DFT results

According to LDA, Hf3Se4Te2 (space group C2/m) (-3% biaxial strain in the (100) plane) has a DOS within ~0.2 eV of E_F of 0.184 states/eV per atom. At the LDA level, Zr2MoCu (space group Fm-3m) shows a DOS within ~0.2 eV of E_F of 0.725 states/eV per atom and an average electron speed at the Fermi level of 4.199 10⁵ m/s. At the r2SCAN level, BaCaAuAg (space group F-43m) shows a DOS within ~0.2 eV of E_F of 0.654 states/eV per atom, an average electron speed at the Fermi level of 5.262 10⁵ m/s, an orientationally averaged unscreened plasma frequency of 4.400 eV and a ρ_0λ averaged over transport directions of 14.72 10⁻¹⁶ Ω m². At the r2SCAN level, MoVIr2 (space group P4/mmm) (lattice fixed to that of NbVIr2) shows a DOS within ~0.2 eV of E_F of 0.865 states/eV per atom, an average electron speed at the Fermi level of 4.289 10⁵ m/s, an orientationally averaged unscreened plasma frequency of 6.681 eV, an in-plane Drude plasma frequency of 7.221 eV, a Drude plasma frequency for light polarized along c of 5.443 eV and a ρ_0λ averaged over transport directions of 6.496 10⁻¹⁶ Ω m². According to HSE06, Pt2CuZn (space group Pmm2) has a DOS within ~0.2 eV of E_F of 0.280 states/eV per atom and an average electron speed at the Fermi level of 9.273 10⁵ m/s. According to PBEsol, Sc4PSb3 (space group Cmmm) has a DOS within ~0.2 eV of E_F of 0.200 states/eV per atom. At the rVV10 level, Ti4AuSnC2 (space group P-6m2) shows a DOS within ~0.2 eV of E_F of 0.691 states/eV per atom. At the HSE06 level, Zr3Cu4Si2 (space group P-62m) (lattice fixed to that of Zr3Cu4Ge2) shows a DOS within ~0.2 eV of E_F of 0.312 states/eV per atom. At the PBEsol level, VMo2W3 (space group P4/mmm) shows a DOS within ~0.2 eV of E_F of 0.484 states/eV per atom, a G_VRH of 130.0 GPa, a Young's modulus (Voigt–Reuss–Hill average) of 339.3 GPa, a c11 of 505.3 GPa, a c12 of 179.6 GPa and a c13 of 181.8 GPa. According to PBEsol, purple plague (AuAl2) (space group Fm-3m) (+2.4% biaxial strain in the (001) plane) has a DOS within ~0.2 eV of E_F of 0.307 states/eV per atom, an average electron speed at the Fermi level of 10.55 10⁵ m/s, an energy relative to the unstrained structure of 7.982 meV/atom and an average of the two in-plane principal stresses (tension taken as positive) of 3.123 GPa. According to WC, ScCu3 (space group Fm-3m) (lattice fixed to that of ScZn3) has a DOS within ~0.2 eV of E_F of 0.674 states/eV per atom and an average electron speed at the Fermi level of 5.105 10⁵ m/s. At the HSE12+SOC level, LaPt4Zn2 (space group I4/mmm) shows a DOS within ~0.2 eV of E_F of 0.361 states/eV per atom. According to HSE12s, HfPtNi2 (space group P4/mmm) has a DOS within ~0.2 eV of E_F of 0.221 states/eV per atom and an average electron speed at the Fermi level of 3.412 10⁵ m/s. According to SCAN, Ru2AlP (space group P4/mmm) has a DOS within ~0.2 eV of E_F of 0.161 states/eV per atom and an average electron speed at the Fermi level of 8.226 10⁵ m/s. At the r2SCAN level, TbOF (space group P4/nmm) (lattice fixed to that of ErOF) shows a DOS within ~0.2 eV of E_F of 1.599 states/eV per atom, a spin polarization near the Fermi level of -99.96 % and a maximum local spin moment of 5.893 μ_B. At the PBEsol level, Ti6ZnSb2 (space group P-62m) shows a DOS within ~0.2 eV of E_F of 0.706 states/eV per atom, a G_VRH of 64.01 GPa, a Young's modulus (Voigt–Reuss–Hill average) of 164.1 GPa, a c11 of 219.9 GPa, a c12 of 94.77 GPa and a c13 of 87.35 GPa.